Computed values

Boltzmann equation in PET-MAD, on a structure that the potential relaxed and DFT didn't gives rhombohedral thallium(I) sulfide (Tl2S) [R-3m] (temperature: 300) a mean width of the phonons, as a share of their frequency, at 300 K by the Boltzmann equation in a learned potential of 8.36 %.
Boltzmann equation in PET-MAD, on a structure that the potential relaxed and DFT didn't gives tetragonal CuYOSe [P4/nmm] (temperature: 300) a mean width of the phonons, as a share of their frequency, at 300 K by the Boltzmann equation in a learned potential of 11.43 %.
Boltzmann equation in PET-MAD, on a structure that the potential relaxed and DFT didn't predicts that tetragonal zinc arsenide (Zn3As2) [I41/acd] (temperature: 300) has a mean width of the phonons, as a share of their frequency, at 300 K by the Boltzmann equation in a learned potential of 19.08 %.
Boltzmann equation in PET-MAD, on a structure that the potential relaxed and DFT didn't predicts that orthorhombic CuRbTeSe3 [P212121] (temperature: 300) has a mean width of the phonons, as a share of their frequency, at 300 K by the Boltzmann equation in a learned potential of 10.19 %.
Boltzmann equation in PET-MAD, on a structure that the potential relaxed and DFT didn't gives cubic PtLaSb [F-43m] (temperature: 300) a mean width of the phonons, as a share of their frequency, at 300 K by the Boltzmann equation in a learned potential of 19.79 %.
Boltzmann equation in PET-MAD, on a structure that the potential relaxed and DFT didn't gives NaCu2VO4 [Pmn21] (temperature: 300) a mean width of the phonons, as a share of their frequency, at 300 K by the Boltzmann equation in a learned potential of 13.56 %.
Boltzmann equation in PET-MAD, on a structure that the potential relaxed and DFT didn't gives orthorhombic AlAgRb2Sb2 [Ibam] (temperature: 300) a mean width of the phonons, as a share of their frequency, at 300 K by the Boltzmann equation in a learned potential of 11.30 %.
Boltzmann equation in PET-MAD, on a structure that the potential relaxed and DFT didn't predicts that tetragonal Ga2In2Tl2Te9 [P-4] (temperature: 300) has a mean width of the phonons, as a share of their frequency, at 300 K by the Boltzmann equation in a learned potential of 8.48 %.